DFT results

With transition-state theory on r2SCAN+rVV10, we obtain for the reaction O-H* + Si3H8 → O-SiH2(SiH3)* + SiH4 on amorphous SiO₂ surface bearing 4.1 OH groups per nm² (10 Pa gas pressure, 1.45 nm² cell) (remark: this method missed its lab check on sticking probabilities; one patch of a glass that a learned potential made; the slab has a lower form; with estimated vibrations) a log10 of the prefactor of the reaction from the adsorbed state in s⁻¹ (250 °C) of 11.7 and a log10 of the rate constant of the reaction from the adsorbed state in s⁻¹ (250 °C) of -5.2.